formula; case; functional; remark; result
[Fe(C2H4NO2)(OH)(H2O)3]⁺ in aqueous solution; "octahedral, sextet, ligand bound by 1 amine N and 1 carboxyl O; ligand, in any protonation state: glycinate"; B3LYP-D4/C-PCM with 12 explicit outer waters; -; "dav(Fe–O_carboxyl) 2.040 Å; ⟨r(Fe–N_amine)⟩ 2.181 Å; ⟨r(Fe–OOH)⟩ 1.869 Å; mean Fe–O(H2O) bond length 2.101 Å; number of hydrogen bonds donated to outer-sphere water molecules 9; H-bond count with outer waters (solute as acceptor) 4"
[Fe(C3H2O4)(OH)(H2O)3]⁰(aq); "octahedral, sextet, ligand bound by 2 carboxyl O; ligand, in any protonation state: malonate"; B3LYP-D4/C-PCM with 12 explicit outer waters; -; "dav(Fe–O_carboxyl) 2.008 Å; ⟨r(Fe–OOH)⟩ 1.925 Å; mean Fe–O(H2O) bond length 2.098 Å; number of hydrogen bonds donated to outer-sphere water molecules 7; H-bond count with outer waters (solute as acceptor) 5"
aqueous [Fe(C2H2O2S)(H2O)4]⁺; "octahedral, sextet, ligand bound by 1 carboxyl O and 1 thiol S; ligand, in any protonation state: thioglycolate"; B3LYP-D4/C-PCM with 12 explicit outer waters; a ligand is largely a radical, so the oxidation state is only formal; "dav(Fe–O_carboxyl) 2.000 Å; mean bond length from Fe to the ligand's thiol S 2.363 Å; mean Fe–O(H2O) bond length 2.088 Å; number of hydrogen bonds donated to outer-sphere water molecules 8; H-bond count with outer waters (solute as acceptor) 3"
[Fe(C4H5O4)(OH)(H2O)4]⁺ in aqueous solution; "octahedral, sextet, ligand bound by 1 carboxyl O, protonated at carboxyl O; ligand, in any protonation state: succinate"; B3LYP-D4/C-PCM with 12 explicit outer waters; -; "dav(Fe–O_carboxyl) 2.019 Å; ⟨r(Fe–OOH)⟩ 1.892 Å; mean Fe–O(H2O) bond length 2.101 Å; number of hydrogen bonds donated to outer-sphere water molecules 8; H-bond count with outer waters (solute as acceptor) 5"
aqueous [Fe(C2HO4)(H2O)5]²⁺; "octahedral, sextet, ligand bound by 1 carboxyl O, protonated at carboxyl O; ligand, in any protonation state: oxalate"; B3LYP-D4/C-PCM with 12 explicit outer waters; -; "dav(Fe–O_carboxyl) 1.981 Å; mean Fe–O(H2O) bond length 2.043 Å; number of hydrogen bonds donated to outer-sphere water molecules 10; H-bond count with outer waters (solute as acceptor) 1"
[Fe(C6H4NO2)(H2O)4]2+ cation in aqueous media; "octahedral, sextet, ligand bound by 1 carboxyl O and 1 ring N; ligand, in any protonation state: picolinate"; B3LYP-D4/C-PCM with 12 explicit outer waters; -; "dav(Fe–O_carboxyl) 1.970 Å; mean coordination bond length ⟨Fe–N(ring)⟩ 2.157 Å; mean Fe–O(H2O) bond length 2.045 Å; number of hydrogen bonds donated to outer-sphere water molecules 8; H-bond count with outer waters (solute as acceptor) 2"